crystal	space group	functional	result
Cu4AuY	No. 216	MACE-MPA-0 (machine-learned potential)	Hill shear modulus 44.04 GPa; E_Hill 116.4 GPa; elastic stiffness c11 159.3 GPa; elastic stiffness c12 83.58 GPa; elastic stiffness c44 48.71 GPa; Poisson's ratio νH in the Hill approximation 0.322
Al2Fe3Ge	No. 164	PET-OMat-S (machine-learned potential)	Hill shear modulus 90.38 GPa; E_Hill 230.9 GPa; elastic stiffness c11 312.4 GPa; elastic stiffness c12 114.0 GPa; elastic stiffness c13 92.96 GPa; elastic stiffness c33 332.8 GPa
Tl4Na4As3P	No. 1	PET-OMAD-S (machine-learned potential)	Hill shear modulus 9.87 GPa; E_Hill 26.20 GPa; Poisson's ratio νH in the Hill approximation 0.328; polycrystalline longitudinal elastic wave velocity vl 2.565 km/s; polycrystalline transverse sound velocity 1.299 km/s; θD from elastic constants 143.5 K
Ag2TlRbTe2	No. 164	PET-MAD-S 1.6 (machine-learned potential)	Hill shear modulus 13.68 GPa; E_Hill 35.15 GPa; elastic stiffness c11 61.13 GPa; elastic stiffness c12 31.32 GPa; elastic stiffness c13 15.81 GPa; elastic stiffness c33 26.68 GPa